| Crystal | Symmetry | System | Method | Theoretical direct band gap [eV] |
|---|---|---|---|---|
| Cd₆S₅Se | P31m, #157 | - | EV93 | 1.758 |
| Si₆H₁₂N₃OP | R3m, #160 | - | LDA | 2.499 |
| MgPbPF | P4/nmm, #129 | using the BaMgPF cell parameters | LDA | 1.007 |
| Al6C3N2 | R-3m | +0.5% uniaxial strain along [1-100] | HSE06 | 1.228 |